the reaction PH3* → PH2* + H* on Mo(110) / harmonic transition-state theory on r²SCAN+rVV10//rev-vdW-DF2 (remark: the same calculation in rev-vdW-DF2 missed its lab check on barriers; no saddle, as the path falls straight to the products; a reactant or product has no intact minimum; further bonds break past the saddle) / log10(k_rev/s⁻¹) at 300 °C, per site at unit coverages 2.7
step in which adsorbed MoOCl₄ and adsorbed SiCl₃ react to give adsorbed MoOCl₃ and adsorbed SiCl₄ on Si-terminated tetragonal MoSi₂(112) / harmonic transition-state theory on rev-vdW-DF2 (remark: this method missed its lab check on barriers; a lower path, on which other bonds change too, may exist; a much lower path may exist; further bonds break past the saddle) / log10(k_rev/s⁻¹) at 300 °C, per site at unit coverages -2.4
reaction TiI4* + SiCl3* → TiI3* + SiCl3I* on Si-terminated C49-TiSi2(021) (axes a < c < b) / harmonic transition-state theory on rev-vdW-DF2 (remark: this method missed its lab check on barriers; close to its periodic image, so may depend on the cell's size; further bonds break past the saddle) / log10(k_rev/s⁻¹) at 300 °C, per site at unit coverages 11.3
the reaction AlH(hfac)* → AlH* + hfac* on Ir(111), hfac: hexafluoroacetylacetonate / harmonic transition-state theory on r²SCAN+rVV10//rev-vdW-DF2 (remark: the same calculation in rev-vdW-DF2 missed its lab check on barriers) / log10(k_rev/s⁻¹) at 300 °C, per site at unit coverages 10.1
CH₃C(O)CHC(CH₂)O* decomposition to CH₃CCHC(CH₂)O* + O* over Co/Si-terminated CoSi(100) with 15.4 atoms/nm² of predeposited silicon, slab area 1.17 × 10⁻¹⁴ cm² per cell / harmonic transition-state theory on optB88-vdW//rev-vdW-DF2 (remark: the same calculation in rev-vdW-DF2 missed its lab check on clean surfaces' barriers; the surface itself rearranges; the layer rearranges into a higher form than its reference, and a lower one may exist) / log10(k_rev/s⁻¹) at 300 °C, per site at unit coverages -0.8
the reaction Al(acac)(CH3)2* → Al(acac)(CH3)* + CH3* on Al/Rh-terminated RhAl(110), acac: acetylacetonate / harmonic transition-state theory on RPBE//rev-vdW-DF2 (remark: the saddle has no imaginary mode on a rigid slab; an earlier saddle may be higher) / log10(k_rev/s⁻¹) at 300 °C, per site at unit coverages 6.4 / log₁₀ of the surface reaction probability per collision from the gas phase at 300 °C -18.1
reaction Al(CH3CH(CH2)CH3)2(EtCp)* → Al(CH3CH(CH2)CH3)2* + (EtCp)* on Al/Co-terminated CoAl(110) / harmonic transition-state theory on optB88-vdW//rev-vdW-DF2 (remark: the same calculation in rev-vdW-DF2 missed its lab check on barriers) / log10(k_rev/s⁻¹) at 300 °C, per site at unit coverages 5.2 / log₁₀ of the surface reaction probability per collision from the gas phase at 300 °C 0.0
ligand detachment step on W(110) (W(CH₃C(CH₂)(CH₃)N)((CH₃)₃CN)* → CH₃C(CH₂)(CH₃)N* + W((CH₃)₃CN)*) / harmonic transition-state theory on optB88-vdW//rev-vdW-DF2 (remark: the same calculation in rev-vdW-DF2 missed its lab check on barriers; a bond is so stretched that an adsorbate may be little more than its pieces; a ligand is bound by another atom than usual) / log10(k_rev/s⁻¹) at 300 °C, per site at unit coverages 6.0
elementary step SiF₂CH₃* + * → SiFCH₃* + F* on TaSi₂(101̄2) with Si termination / harmonic transition-state theory on r²SCAN+rVV10//rev-vdW-DF2 (remark: the same calculation in rev-vdW-DF2 missed its lab check on barriers; the saddle has no imaginary mode on a rigid slab; a lower minimum than the products' lies just after the saddle) / log10(k_rev/s⁻¹) at 300 °C, per site at unit coverages 13.1
bond scission in Mo(CO)₂* to give Mo(CO)* and CO* on a β-Mo₂N(001) slab terminated by Mo and N atoms / harmonic transition-state theory on RPBE//rev-vdW-DF2 (remark: the saddle has no imaginary mode on a rigid slab) / log10(k_rev/s⁻¹) at 300 °C, per site at unit coverages 9.5
the reaction Ru(EtCp)(dmpd)* + O* → Ru(cyclo[C(CHCH3)CHCHCHCH])(dmpd)* + OH* on Ru(0001), dmpd: 2,4-dimethylpentadienyl / harmonic transition-state theory on optB88-vdW//rev-vdW-DF2 (remark: the same calculation in rev-vdW-DF2 missed its lab check on barriers; no saddle, and the path may rise further) / log10(k_rev/s⁻¹) at 300 °C, per site at unit coverages -14.4
the reaction CuCl* → Cu* + Cl* on Al-terminated θ-CuAl2(001) precovered with 15.7 Al per nm², 1.46 nm² cell / harmonic transition-state theory on RPBE//rev-vdW-DF2 (remark: the surface itself rearranges; an adsorbed state may be short-lived) / log10(k_rev/s⁻¹) at 300 °C, per site at unit coverages 6.8
reaction BC* → B* + C* on Ni/Si-terminated NiSi(111) / harmonic transition-state theory on optB88-vdW//rev-vdW-DF2 (remark: the same calculation in rev-vdW-DF2 missed its lab check on barriers; the surface itself rearranges) / log10(k_rev/s⁻¹) at 300 °C, per site at unit coverages 2.8
the reaction CO2* → CO* + O* on Rh(111) precovered with 9.9 O per nm², 1.01 nm² cell / harmonic transition-state theory on RPBE//rev-vdW-DF2 (remark: the layer rearranges into a higher form than its reference, and a lower one may exist; the search may have missed a lower arrangement of the layer) / log10(k_rev/s⁻¹) at 300 °C, per site at unit coverages 5.0 / decadic logarithm of the reactive sticking coefficient at 300 °C in the absence of blocking by the layer -29.3
scission of SiH₂I* into SiHI* and H* on the (100) face of the δ phase of Ni₂Si terminated by Ni (axes b < a < c) / harmonic transition-state theory on r²SCAN+rVV10//rev-vdW-DF2 (remark: the same calculation in rev-vdW-DF2 missed its lab check on barriers) / log10(k_rev/s⁻¹) at 300 °C, per site at unit coverages 10.3
decomposition of adsorbed Al(CH₃CH(CH₂)CH₃)3Cl to adsorbed Al(CH₃CH(CH₂)CH₃)2Cl and adsorbed CH₃CH(CH₂)CH₃ on Al₃Ta(110) with Al termination / harmonic transition-state theory on r²SCAN+rVV10//rev-vdW-DF2 (remark: the same calculation in rev-vdW-DF2 missed its lab check on barriers; a pose with a barely broken bond is lower; an earlier saddle may be higher; only an estimate, as no saddle converged; further bonds break past the saddle) / log10(k_rev/s⁻¹) at 300 °C, per site at unit coverages 2.9
the reaction C2* → 2 C* on Si-terminated CoSi2(111) / harmonic transition-state theory on optB88-vdW//rev-vdW-DF2 (remark: the same calculation in rev-vdW-DF2 missed its lab check on barriers; the surface itself rearranges; the saddle has no imaginary mode on a rigid slab; the barrier may be too low, as DFT didn't follow the whole path) / log10(k_rev/s⁻¹) at 300 °C, per site at unit coverages 7.4
reaction SiN(CH3)2* → N(CH3)2* + Si* on Si-terminated tetragonal WSi2(112) / harmonic transition-state theory on rev-vdW-DF2 (remark: this method missed its lab check on barriers; no saddle, as the path falls straight to the products) / log10(k_rev/s⁻¹) at 300 °C, per site at unit coverages 8.0
the reaction CH3* → CH2* + H* on Al-terminated RuAl(100) precovered with 5.6 CH3 per nm², 1.07 nm² cell / harmonic transition-state theory on rev-vdW-DF2 (remark: this method missed its lab check on clean surfaces' barriers) / log10(k_rev/s⁻¹) at 300 °C, per site at unit coverages 4.7
elementary step SiH₃CH₃* + * → SiH₂CH₃* + H* on NiSi₂(111) with Si termination / harmonic transition-state theory on RPBE//rev-vdW-DF2 / log10(k_rev/s⁻¹) at 300 °C, per site at unit coverages 0.3 / log₁₀ of the surface reaction probability per collision from the gas phase at 300 °C -11.6
reaction Sc(CH3CH(CH2)CH3)Cp2* + H* → ScCp2* + CH3CH(CH3)CH3* on Al/Sc-terminated Al3Sc(111) / harmonic transition-state theory on rev-vdW-DF2 (remark: this method missed its lab check on barriers) / log10(k_rev/s⁻¹) at 300 °C, per site at unit coverages -3.0
the reaction CHNH* → HCN* + H* on Si/Ti-terminated Ti5Si3(0001) / harmonic transition-state theory on optB88-vdW//rev-vdW-DF2 (remark: the same calculation in rev-vdW-DF2 missed its lab check on barriers; its magnetic state may differ from rev-vdW-DF2's; the program warned about an electronic state) / log10(k_rev/s⁻¹) at 300 °C, per site at unit coverages -8.3